HgGe3Si4As2 (space group #164)
functional: r²SCAN+rVV10
shear elastic modulus: 25 GPa
Young's modulus (Y): 64 GPa